Simulation summary

With ωB97M-V/SMD//B3LYP-D4, we obtain for the aqueous hydrolysis of the silicon model compound SiF3-SiH2F at the Si-Si bond (pure water, 3 explicit water molecules added, via the associative pathway) (remark: this method missed its lab check) a Gibbs energy barrier at 25 °C (largest rise from the reactants or any minimum reached first) of 79.7 kJ/mol and a log10 of the Eyring rate per bond in s⁻¹ (25 °C, in pure water) of -1.2.
With ωB97M-V/SMD//B3LYP-D4, we obtain for the aqueous cleavage of the Si-C bond of SiF3-CH=CH2 (a cluster model of a low-k film, as made or after a plasma) by water (3 further explicit waters, in pure water, an alternative to the lowest path found, associative path) (remark: this method missed its lab check) a Gibbs energy barrier at 25 °C (largest rise from the reactants or any minimum reached first) of 121.0 kJ/mol.
Calculations on the aqueous cleavage of the Si-O bond of Si(OH)3-OB(OH)3⁻ (a cluster model of borosilicate glass) by HF with HCl (3 more waters included explicitly, 1 mol dm⁻³ etchant with its components already associated, proceeds associatively) with r2SCAN-D4/SMD//B3LYP-D4 (remark: this method missed its lab check) yield a Gibbs energy barrier at 25 °C (largest rise from the reactants or any minimum reached first) of 45.0 kJ/mol and a log10 of the Eyring rate per bond in s⁻¹ (25 °C, 1 mol/L of preassociated etchant) of 4.9.
Calculations on the aqueous hydrolysis of the silicon model compound SiH(SiH3)2-SiH3 at the Si-Si bond (no additional explicit H2O molecules, 1 mol/L etchant, direct route without an adduct) with ωB97M-V/C-PCM//B3LYP-D4 (remark: this method missed its lab check) yield a Gibbs energy barrier at 25 °C (largest rise from the reactants or any minimum reached first) of 183.6 kJ/mol and a log10 of the Eyring rate per bond in s⁻¹ (25 °C, in pure water) of -19.4.
Calculations on the aqueous cleavage of the In-N bond of [In(OH)3-NH2]⁻ (a cluster model of InN in an alkali) by H3PO4 (3 further explicit waters, etchant at 1 mol/L, a path on which the metal first binds the new group) with LC-ωPBE-D3(BJ)/SMD//B3LYP-D4 (remark: this method missed its lab check; the metal has fewer neighbors than in many solids, so may react far more easily than its film; the metal may hold too few waters; ωB97M-V's barriers on metals are below measured ones) yield a Gibbs energy barrier at 25 °C (largest rise from the reactants or any minimum reached first, even off the path) of 51.5 kJ/mol.
With LC-ωPBE-D3(BJ)/SMD//B3LYP-D4, we obtain for the aqueous cleavage of the Al-P bond of AlCl2(H2O)-PH2 (a cluster model of AlP) by H3PO4 (3 further explicit waters, etchant at 1 mol/L, a path on which the metal first binds the new group) (remark: this method missed its lab check; the vibrations don't confirm a saddle; the metal has fewer neighbors than in many solids, so may react far more easily than its film; the metal may hold too few waters; ωB97M-V's barriers on metals are below measured ones) a Gibbs energy barrier at 25 °C (largest rise from the reactants or any minimum reached first) of 41.7 kJ/mol and a log10 of the Eyring rate per bond in s⁻¹ (25 °C, 1 mol/L of etchant) of 5.5.
Calculations on Si-O bond breaking by aqueous HF/H3PO4 etchant in the Si(OSiH3)(CH3)2-OSiH3 cluster model of low-k carbon-doped oxide (3 more waters included explicitly, 1 mol dm⁻³ etchant with its components already associated, proceeds associatively) with ωB97M-V/SMD//B3LYP-D4 (remark: this method missed its lab check) yield a Gibbs energy barrier at 25 °C (largest rise from the reactants or any minimum reached first) of 83.8 kJ/mol and a log10 of the Eyring rate per bond in s⁻¹ (25 °C, 1 mol/L of preassociated etchant) of -1.9.
Calculations on Si–N bond cleavage in SiF3-N(CH3)2 (a cluster model of SiCN) by H3PO4 in aqueous solution (microsolvated by 3 extra waters, 1 mol/L etchant, associative route, not the most favorable path found) with ωB97M-V/SMD//B3LYP-D4 (remark: this method missed its lab check; ωB97M-V's Si-N barriers are far below those from measured etch rates) yield a Gibbs energy barrier at 25 °C (largest rise from the reactants or any minimum reached first) of 78.7 kJ/mol.